Calculated properties

* the reaction CH2CNH* → CH2CN* + H* on Si-terminated TaSi2(10-12): rev-vdW-DF2 (remark: this method missed its lab check) reaction barrier measured from the adsorbed reactant 1.26 eV, transition-state energy relative to the gas-phase reactant -1.24 eV
* an isolated pair of neutral B and S atoms, lowest electronic state found, classical scattering by the repulsive part of the potential, by centre-of-mass energy: scalar-relativistic r2SCAN (remark: not checked against measurements) momentum-transfer cross section at 100 eV 1.87 Å², momentum-transfer cross section at 300 eV 0.905 Å², momentum-transfer cross section at 1000 eV 0.364 Å², momentum-transfer cross section at 3000 eV 0.130 Å²
* monoclinic HfO2 in P21/c, C on O's site next to interstitial H, in its lowest form at each charge: DD-r2SCAN (remark: not checked against measurements) Ω_rel for q = +1 with EF at the valence-band maximum 1.9 Å3, relaxation volume at charge +1, Fermi level at the bottom of the conduction band 3.1 Å3, strain derivative of the defect formation energy, dE_f/dε, for biaxial tension in the (001) plane, q = +1, EF at the VBM -113 meV/%, strain coefficient of the formation energy for uniaxial stress along [100], tension positive, charge state q = +1, EF = VBM -4 meV/%
* rock salt AlN with In on 41.7% of the cation sites, stress-free, one quasi-random Al28In20N48 cell: DFT-PBEsol (remark: the same calculation in r2SCAN+rVV10 missed its lab check) energy difference from the wurtzite phase, E − E_wurtzite 488.7 meV per formula unit
* amorphous Al2O3 with 7.2 OH per nm², MoO2Cl2 adsorbed on a full inhibitor layer of butyltrihydroxysilane (bound by Si(nBu)(OH)3 + OH* → SiC4H11O3* + H2O; 3.6 per nm²), less one molecule per cell,, 1.11 nm² cell: transition-state theory on ωB97M-V//r2SCAN+rVV10 (remark: not checked against measurements; one patch of a glass that a learned potential made; the reference layer relaxed to a lower form; the slab has a lower form; with estimated vibrations) Arrhenius Ea for molecular desorption at 400 °C 0.80 eV, lg(k_des/s⁻¹), molecular desorption, T = 250 °C 9.6, lg(k_des/s⁻¹), molecular desorption, T = 400 °C 11.3, lg(k_des/s⁻¹), molecular desorption, T = 550 °C 12.4
* gas-phase dissociation AlCl(OMe)⁻ → AlCl + OCH3⁻: ωB97M-V//ωB97X-D3(BJ) (remark: not checked against measurements) reaction energy for dissociation at 0 K 3.17 eV
* monoclinic ZrO2 in P21/c, Nb on Zr's site: r2SCAN with HSE06 band edges (remark: this method missed its lab check) highest stable charge state 1 e, lowest stable charge state q -1 e
* clean C54-TiSi2(001) surface, reaction MoCl5 → MoCl4* + Cl* at a full inhibitor layer of butanal (bound by butanal → C4H7O* + H*; 3.8 per nm²), less one molecule per cell,, 1.57 nm² cell: r2SCAN+rVV10 (remark: an unconfirmed saddle; other bonds change too; the inhibitors move aside, over an unknown barrier; the slab has a lower form) reacting Mo–Cl bond distance at the saddle point 3.05 Å, reacting Mo–Si bond distance at the saddle point 2.61 Å, reacting Cl–Ti bond distance at the saddle point 2.42 Å
* HfCl4/β-Si3N4(0001) with 6.0 NH2 and 6.0 NH per nm², coverage 0.67 per nm², intact: r2SCAN+rVV10 shortest bond length between an Hf atom of the adsorbate and an N atom of the surface 2.34 Å, shortest N-H···Cl hydrogen bond length, from surface H to acceptor Cl 2.56 Å, largest adsorption-induced change in Hf-Cl bond length 0.057 Å
* gas-phase In(CH3)3···Zn(C2H5)2 adduct formed prior to ligand exchange to In(C2H5)(CH3)2 and Zn(C2H5)(CH3), singlet: ωB97M-V//ωB97X-D3(BJ) (remark: not checked against measurements) H − H(separated reactants) at 298 K -29.0 kJ/mol
* monoclinic (P21/c) ZrO2 with Y on 6.25% of the cation sites and compensating vacancies on 1.56% of the O sites, clamped to the polar phase's (001) plane at -3% biaxial strain, in its own lowest orientation, one quasi-random Zr30Y2O63 cell: DFT-PBEsol (remark: not checked against measurements) energy referenced to the polar Pca21 film -24.4 meV per formula unit
* wurtzite GaN in P63mc, Ti on Ga's site, charge +1, no free-carrier scattering, 1e20 defects/cm³, averaged over directions: HSE06 (partly with r2SCAN force constants) + T-matrix and Boltzmann transport (remark: the same calculation in r2SCAN missed its lab check on dopants that give free carriers; the defect's scattering is probably a little low; from a small supercell, whose images affect the defect strongly) lattice thermal conductivity (LTC) at T = 200 K 294 W m-1 K-1, lattice thermal conductivity (LTC) at T = 400 K 134 W m-1 K-1, lattice thermal conductivity (LTC) at T = 600 K 87.9 W m-1 K-1
* ligand redistribution MoF6(g) + Al(C2H5)3(g) → Mo(C2H5)F5(g) + Al(C2H5)2F(g): ωB97M-V//ωB97X-D3(BJ) Eckart tunneling coefficient of the highest-lying transition state at 100 °C 1, Eckart tunneling coefficient of the highest-lying transition state at 200 °C 1, Eckart tunneling coefficient of the highest-lying transition state at 300 °C 1, Eckart tunneling coefficient of the highest-lying transition state at 400 °C 1
* aqueous cleavage of the Si-F bond of Si(OSiH3)3-F (a cluster model of fluorinated SiO2) by acid hydrolysis with H3O⁺, 3 further explicit waters, etchant at 1 mol/L, an alternative to the lowest path found, associative path: ωB97M-V/SMD//B3LYP-D4 (remark: this method missed its lab check; probably too high, as the hydronium must stay beside the bond) activation free energy at 25 °C (largest rise from the reactants or any earlier minimum) 110.5 kJ/mol
* amorphous In-Ga-Zn-O (In:Ga:Zn = 3:1:2), O atom (bonded to 2 In and 1 Ga; 3.11 Å from the defect) at interstitial H (charge -1; as H on metal; nearest metals In at 1.7 Å, Ga at 2.9 Å, In at 3.0 Å, In at 3.4 Å and In at 3.4 Å): HSE06 on r2SCAN geometries (remark: such values missed their lab check; a learned potential made the glass; usually not the lowest form at this charge) nuclear quadrupole coupling constant C_Q of ¹⁷O 4.87 MHz
* Si in place of Al in the a-Al2O3 stack between TiN(001) electrodes, with an added 5.2 O/nm², 2.2 Å from the electrode's outer plane at interface 1, at a site bonded to 1 N + 5 O, 8.6×10¹³ per cm²: DFT-r2SCAN (remark: one site in one model; not checked against measurements) formation energy at the electrode's Fermi level (against Si and fcc Al) 1.58 eV